Simulation summary

Task: estimate the PBE result for cubic PbCaZrSnO6 (F-43m).
Answer: computed bandgap energy 3.18 eV

Q: What does PBEsol give for monoclinic NbWMo2 (Pm) (+2% biaxial strain in the (001) plane, other dimensions held)?
A: The N(E) within ~0.2 eV of E_F is 0.448 states/eV per atom and the mean biaxial stress (tension positive) is 10.91 GPa.

Task: estimate the revPBE result for monoclinic InGa3As2Sb2 (Pm) (+3.38% shear strain between [001] and [010]) (remark: doubtful).
Answer: N(E) within ~0.2 eV of E_F 0.060 states/eV per atom

Task: estimate the SevenNet-l3i5 (machine-learned potential) result for monoclinic PdNiGe2 (P21/m) (-1.5% biaxial strain in the (001) plane).
Answer: cell volume per atom 15.2 Å³ per atom

Task: estimate the PET-OMAD-S (machine-learned potential) result for tetragonal Sr3Hg2 (P4/mbm).
Answer: formation energy -0.47 eV atom⁻¹

Task: estimate the MEAM (force field) result for trigonal Co9Cu5 (P3m1) (-1.6% biaxial strain in the (0001) plane).
Answer: cell volume per atom 11.2 Å³ per atom

Task: estimate the PBE result for cubic CaPbCrNbO6 (F-43m).
Answer: net magnetization 0.30 μB/atom

Q: What does MACE-MPA-0+D3(BJ) (machine-learned potential) give for trigonal Ga2AlP3 (P3m1) (+1.2% biaxial strain in the (0001) plane)?
A: The cell volume per atom is 20.6 Å³ per atom.

Task: estimate the PBE+D3(BJ) result for monoclinic CuC5N3H4S (P21) (at 6 GPa) (remark: doubtful).
Answer: effective mass of electrons 2.37 m0

Task: estimate the PBEsol result for rhombohedral MnAl3O6 (R3).
Answer: cell volume per atom 8.9 Å³ per atom

Task: estimate the HSE06@PBE result for β-quartz GeO2.
Answer: computed bandgap energy 4.83 eV
In experiments on GeO2 (rutile, P42/mnm), the band gap is 4.68 eV.

Q: What does PET-OMat-S (machine-learned potential) give for orthorhombic Co4Pd (Immm)?
A: The formation energy is 0.04 eV atom⁻¹.

Task: estimate the r²SCAN+rVV10 result for trigonal Ge2SbInS5 (P3m1).
Answer: formation energy -0.41 eV atom⁻¹

Q: What does PBEsol give for AlBN2 (P3m1) (-2.4% biaxial strain in the (0001) plane, other dimensions held) (remark: without LO-TO splitting)?
A: The highest Γ-point phonon frequency is 1046 cm^-1.

Q: What does PBE give for hexagonal Ta2ZrN3 (P-6m2)?
A: The cell volume per atom is 11.4 Å³ per atom.

Task: estimate the PBE result for Zr3Nb2O10 (C2/m) (remark: doubtful: the average over energy may be far from the value at the Fermi level itself, and can even change the other way).
Answer: N(E) within ~0.4 eV of E_F 0.478 states/eV per atom